First-principles data

Compound & Space group & Case & measured & Theory & Calculated electronic band gap [eV] \\
\hline
ordered MoSe$_{1.75}$S$_{0.25}$ & Cm, No. 8 & - & - & HSE & 0.00 \\
GaAl2As3 & P3m1 & +2.4% biaxial strain in the (11-20) plane & - & GW (G₀W₀@PBEsol) & 1.46 \\
Fr$_2$KYI$_6$ & No. 225 & on the lattice of Fr2KYBr6 & - & HSE & 4.13 \\
GaHf$_2$ & I4/mmm, No. 139 & lattice fixed to that of Ti$_2$Ga & unstrained GaHf2 (C16 (Al2Cu type), I4/mcm): band gap = 0 eV (a metal, no gap) & rSCAN & 0.00 \\
BaBiK & F$\bar{4}$3m, No. 216 & - & - & HSE & 1.22 \\
BaMg2CdGa & I4mm & - & - & r²SCAN+D3(BJ)-ATM & 0.00 \\
MgSiPSb & Cc & - & - & HSE & 1.50 \\
irarsite (AsIrS) & P2$_1$3, No. 198 & - & - & GGA-PBEsol & 1.42 \\
B$_2$Mo$_2$W & P4/mbm, No. 127 & - & - & r²SCAN & 0.00 \\
ordered PbZr$_{0.5}$Ti$_{0.5}$O$_3$ & Cm, No. 8 & biaxial ε$_∥$ = -4.5%, (010) plane & - & DFT-LDA & 2.00 \\
Cd$_3$LiO$_4$Rb & Cm, No. 8 & -0.5% strain applied along the [010] axis & - & DD-r²SCANH & 2.89 \\
strontium diazenide & C2/c, No. 15 & - & - & HSEsol & 0.00 \\
Ca2GaAl & Cmcm & - & - & HSE12s & 0.00 \\
Al$_6$As$_4$GaP$_3$ & C2/m, No. 12 & - & - & r²SCAN & 0.00 \\
Co$_3$Ni$_2$Pt & P4/mmm, No. 123 & - & - & PBEsol+SOC & 0.00 \\
AgAs$_2$CuGa$_4$S$_4$ & C222, No. 21 & - & - & r²SCAN+D4+SOC & 0.42 \\
AgCl$_4$K$_3$ & Cmmm, No. 65 & - & - & HSE & 4.62 \\
Be$_2$CdS$_2$Se & Cmc2$_1$, No. 36 & - & - & AM05 & 2.61 \\
F$_6$MoNaTl$_2$ & Fm$\bar{3}$m, No. 225 & biaxial ε$_∥$ = -1%, (111) plane & - & GGA-PBEsol & 0.75 \\
HgMg$_2$S$_3$ & Cc, No. 9 & - & - & HSE & 2.81 \\
Cd$_2$HgMg$_3$Se$_6$ & P3m1, No. 156 & - & - & B3LYP & 1.82 \\
AgHg2InS4 & I-42m & +3% uniaxial strain along [001] & - & r²SCAN & 0.29 \\
AuCu$_2$La$_3$ & P4/mmm, No. 123 & lattice fixed to that of La$_3$AuZn$_2$ & - & HSE & 0.00 \\
wurtzite BeS & P63mc & at 3 GPa & BeS (F-43m) at ambient pressure: band gap = 5.5 eV & HSEsol & 4.31 \\